Computed values

Crystal  Space group  Case  Theory  Remark  Result
Ru(0001) covered by a quarter monolayer of hcp-hollow O in a (2×2) structure  -  band of the C-C stretch of CH bonded to two C and Pt (mixed with the bend of CH bonded to two C and Pt; C-C stretch of CH3 bonded to C; the 3rd highest in wavenumber of 3 such; one mode per cell) at the reacting site after the step Pt(MeCp)Me3 → Pt(MeCp)Me2* + Me*, 1.0 nm² cell  rev-vdW-DF2  such values missed their lab check in r2SCAN+rVV10; the product may have lower forms  ω_harm 1226 cm⁻¹
low-cristobalite SiO2(101) (single-silanol coverage: 4.9 nm⁻²)  -  band of the antisymmetric C-H stretch of CH3 bonded to Si (6 modes per cell) at the reacting site before the step O-SiMe3* + AlCl3 → O-AlCl2* + SiMe3Cl (earlier: SiMe3(NMe2) binds at O-H and loses NMe2 as HNMe2), 1.6 nm² cell  r2SCAN+rVV10  such values missed their lab check in r2SCAN+rVV10  intensity-weighted harmonic frequency ΣI_iω_i/ΣI_i 3094 cm⁻¹; band position with Morse anharmonic correction 2968 cm⁻¹; harmonic vibrational frequency upon H-to-D isotopic substitution 2288 cm⁻¹
hydroxylated α-Al2O3(0001), with 15.3 bridging OH per nm²  -  band of the symmetric Hf-O stretch of O bonded to C and Hf (mixed with the motion of the slab's own bonds; one mode per cell) at the reacting site after the step O-H* + Hf(OMe)4 → O-Hf(OMe)3* + MeOH, 1.4 nm² cell  rev-vdW-DF2  such values missed their lab check in r2SCAN+rVV10; the product may have lower forms; less sure, as it couples to atoms that were held  ω_harm 454 cm⁻¹
a-InGaZnO4 surface at a coverage of 6.9 OH/nm²  -  band of the symmetric C-H stretch of CH2 bonded to C and N (2 modes per cell) at the reacting site before the step O-SiH2(NEt2)* + H2O → O-SiH2(OH)* + HNEt2 (earlier: SiH2(NEt2)2 binds at O-H and loses NEt2 as HNEt2), 1.2 nm² cell  rev-vdW-DF2  such values missed their lab check in r2SCAN+rVV10; one small patch, and a learned potential made the glass  intensity-weighted harmonic frequency ΣI_iω_i/ΣI_i 2906 cm⁻¹
OH-terminated monoclinic ZrO2(-111) (4.5 bridging OH nm⁻²)  -  band of the Hf-O stretch of O bonded to Hf and Zr (one mode per cell) at the reacting site after the step O-HfCl3* + H2O → O-HfCl2(OH)* + HCl (earlier: HfCl4 binds at O-H and loses Cl as HCl), 1.3 nm² cell  DFT-PBEsol  such values missed their lab check in r2SCAN+rVV10; the product may have lower forms  ω_harm 697 cm⁻¹
beta-Ga2O3  C2/m  Be on Ga's site next to Fe on Ga's site, charge 0, at a 6-fold site of Ga and a 4-fold site of Ga, C1 symmetry, local vibrational mode: the 2nd highest of 2  PBEsol at r2SCAN's lattice  its lab check passed, but had no case like this; may lie within the host's longitudinal optical band  harmonic vibrational wavenumber 817 cm⁻¹
OH-terminated monoclinic HfO2(001) (7.6 bridging OH nm⁻²)  -  band of the bend of OH bonded to two Hf (the highest in wavenumber of 4 such; 3 modes per cell) at the reacting site before the step O-H* + (O)2HfCl2* → (O)3HfCl* + HCl (earlier: HfCl4 binds at O-H and loses Cl as HCl, then the grafted group loses Cl as HCl to another O-H; one surface proton had also moved), 1.1 nm² cell  r2SCAN+rVV10  such values missed their lab check in r2SCAN+rVV10  intensity-weighted harmonic frequency ΣI_iω_i/ΣI_i 1144 cm⁻¹; harmonic vibrational frequency upon H-to-D isotopic substitution 828 cm⁻¹
bixbyite In2O3  Ia-3  N on O's site next to Si on In's site, charge +4, C1 symmetry, local vibrational mode: the 5th highest of 6 found about its light atoms  DFT (r2SCAN)  its lab check passed, but had no case like this; the defect has a further local mode, which wasn't calculated  harmonic vibrational wavenumber 738 cm⁻¹; harmonic frequency with the defect's ²⁸Si replaced by ³⁰Si 737 cm⁻¹; harmonic frequency ω with nitrogen-15 substituted for the defect's nitrogen-14 atom 726 cm⁻¹; harmonic frequency ω with an O atom 1.44 Å away from the defect's N labeled as ¹⁸O instead of ¹⁶O 724 cm⁻¹
clean Rh(111) surface  -  band of the bend of CH bonded to two C and Rh (mixed with the in-plane vibration of H bonded to three Rh; the 6th highest in wavenumber of 6 such; 5 modes per cell) at the reacting site before the step C5H5* + H* → CpH (earlier: CpH dissociates at a bond to H), 1.0 nm² cell  rev-vdW-DF2  such values missed their lab check in r2SCAN+rVV10  intensity-weighted harmonic frequency ΣI_iω_i/ΣI_i 769 cm⁻¹
Ge(111) with each topmost Ge atom capped by a single Cl  -  band of the Ge-Cl stretch of Cl bonded to Ge (9 modes per cell), 1.2 nm² cell  rev-vdW-DF2  -  intensity-weighted harmonic frequency ΣI_iω_i/ΣI_i 414 cm⁻¹
2×1-reconstructed (100) face of silicon with one hydrogen atom chemisorbed on every dimer atom  -  band of the twist of CH2 bonded to C and N (mixed with the rock of CH3 bonded to C; wag of CH2 bonded to C and N; 6 modes per cell) at the reacting site after the step Si-H* + Hf(NEt2)4 → Si-Hf(NEt2)3* + HNEt2, 1.2 nm² cell  r2SCAN+rVV10  the product may have lower forms  intensity-weighted harmonic frequency ΣI_iω_i/ΣI_i 1314 cm⁻¹
wurtzite AlN  P63mc  Ca on Al's site next to interstitial H, charge 0, Cs symmetry, local vibrational mode: the 3rd highest of 3, a bend or wag of H across its bond to N  RPBE at r2SCAN's lattice  -  harmonic vibrational wavenumber 989 cm⁻¹
zincblende ZnS(110) surface with one H2S adsorbed per surface Zn atom and 1/3 of the molecules dissociated to SH + H  -  band of the bend of SH bonded to three Zn (the lower in wavenumber of 2 such; one mode per cell) at the reacting site before the step S-H* + HfCl4 → S-HfCl3* + HCl, 1.2 nm² cell  DFT-PBEsol  -  ω_harm 548 cm⁻¹
amorphous Si3N4 surface terminated with 4.3 NH2 and 4.3 NH groups per nm²  -  band of the scissor of NH2 bonded to Si (3 modes per cell) at the reacting site before the step N-H* + Hf(NMe2)4 → N-Hf(NMe2)3* + HNMe2, 1.2 nm² cell  rev-vdW-DF2  such values missed their lab check in r2SCAN+rVV10; one small patch, and a learned potential made the glass  intensity-weighted harmonic frequency ΣI_iω_i/ΣI_i 1495 cm⁻¹
zinc-blende ZnSe  F-43m  Li on Zn's site next to a vacancy of Se, charge -1, C3v symmetry, local vibrational mode: the only one, 2-fold degenerate  RPBE at r2SCAN's lattice  the structure may be metastable in r2SCAN  harmonic wavenumber for a supercell of 64 lattice sites with single-k-point sampling 370 cm⁻¹
clean Mo(110) surface  -  band of the in-plane vibration of H bonded to three Mo (mixed with the up-and-down vibration of H bonded to three Mo; the higher in wavenumber of 2 such; one mode per cell) at the reacting site after the step SiHMe3 → SiMe3* + H*, 1.1 nm² cell  DFT-PBEsol  such values missed their lab check in r2SCAN+rVV10; the product may have lower forms  ω_harm 837 cm⁻¹
HfSiO4  I41/amd  Ti on Hf's site next to interstitial H, charge 0, C1 symmetry, local vibrational mode: the 2nd highest of 3, in a phonon gap  DFT (r2SCAN)  its lab check passed, but had no case like this  harmonic vibrational wavenumber 798 cm⁻¹; harmonic frequency ω with an O atom 0.98 Å away from the defect's H labeled as ¹⁸O instead of ¹⁶O 776 cm⁻¹
rutile SnO2  -  defect pair of hydrogen at an interstitial site and a nitrogen atom occupying an oxygen lattice site, charge 0, Cs symmetry, local vibrational mode: the 4th highest of 4, in a phonon gap  DFT (r2SCAN)  its lab check passed, but had no case like this  harmonic vibrational wavenumber 417 cm⁻¹; harmonic vibrational frequency of the deuterated defect (H → D) 409 cm⁻¹; harmonic frequency ω with nitrogen-15 substituted for the defect's nitrogen-14 atom 409 cm⁻¹
hexagonal La2O3  P-3m1  Zr on La's site next to interstitial H, charge +2, C1 symmetry, local vibrational mode: the highest of 3 found about its light atoms, mainly a stretch of O-H  HSE06 at r2SCAN's lattice  the structure may be metastable in r2SCAN; further local modes may be missing; rough, as the stretch pulls hard on its neighbours  harmonic vibrational wavenumber 3247 cm⁻¹
clean Cu(111) surface  -  band of the bend of CH bonded to two C and Cu (the 5th highest in wavenumber of 8 such; one mode per cell) at the reacting site after the step RuCp2 → Ru(C5H5)* + C5H5*, 0.9 nm² cell  r2SCAN+rVV10  such values missed their lab check in r2SCAN+rVV10; the product may have lower forms  ω_harm 849 cm⁻¹
4H-SiC  No. 186  defect pair of nitrogen at an interstitial site and a nitrogen atom occupying a carbon lattice site, 4H polytype, charge +1, Cs symmetry, local vibrational mode: the 3rd highest of 5, mostly of atoms other than the defect's N and N  PBEsol at r2SCAN's lattice  -  harmonic vibrational wavenumber 1007 cm⁻¹
clean Co(0001) surface  -  band of the symmetric Co-Cl stretch of Cl bonded to three Co (mixed with the motion of the slab's own bonds; Mo-Cl stretch of Cl bonded to two Co and Mo; one mode per cell) at the reacting site after the step MoCl5 → MoCl4* + Cl*, 0.8 nm² cell  rev-vdW-DF2  such values missed their lab check in r2SCAN+rVV10; the product may have lower forms  ω_harm 311 cm⁻¹
CdTe  -  defect pair of a phosphorus atom occupying a tellurium lattice site and a silver atom occupying a cadmium lattice site, charge +2, Cs symmetry, local vibrational mode: the 2nd highest of 4  PBEsol at r2SCAN's lattice  the structure may be metastable in r2SCAN  harmonic wavenumber for a supercell of 64 lattice sites with single-k-point sampling 267 cm⁻¹
bare Ir(111)  -  band of the Hf-N stretch of N bonded to two C and Hf (mixed with the rock of CH3 bonded to N; one mode per cell) at the reacting site after the step Hf(NMe2)4 → Hf(NMe2)3* + NMe2*, 1.0 nm² cell  DFT-PBEsol  such values missed their lab check in r2SCAN+rVV10; the product may have lower forms  ω_harm 504 cm⁻¹